Computed values

Task: estimate the DFT-r2SCAN result for ZnIn3Ga3Ge2 [No. 189].
Answer: mean net atomic charge of Zn from Bader analysis -0.19 e, mean net atomic charge of In from Bader analysis 0.36 e, mean net atomic charge of Ga from Bader analysis 0.06 e and mean net atomic charge of Ge from Bader analysis -0.54 e

Task: estimate the DFT-r2SCAN result for Ca3Cu2Al3 [No. 62].
Answer: mean net atomic charge of Ca from Bader analysis 1.32 e, mean net atomic charge of Cu from Bader analysis -1.80 e and mean net atomic charge of Al from Bader analysis -0.12 e